DFT results

Task: estimate the HSE06 result for HgAlSbSe [R3m, no. 160].
Answer: computed smallest direct gap 0.534 eV and hole mass (harmonic mean over directions) 0.161 m_e

Task: estimate the HSEsol result for C18H14O2S2 [P-1, no. 2] (at a pressure of 2 GPa).
Answer: computed smallest direct gap 1.498 eV and hole mass (harmonic mean over directions) 1.299 m_e

Task: estimate the HSEsol result for ordered In0.25Ga0.75P [P3m1, no. 156] (ε_biax = -3% in the (10-10) plane, all other strains zero).
Answer: computed smallest direct gap 1.511 eV

Q: What does HSE06 give for Nb2SbO7F [Cmmm, no. 65] (ε_biax = +3% in the (001) plane, all other strains zero)?
A: The computed smallest direct gap is 3.131 eV, the energy relative to the unstrained cell is 35.02 meV/atom and the mean in-plane stress, positive in tension is 14.86 GPa.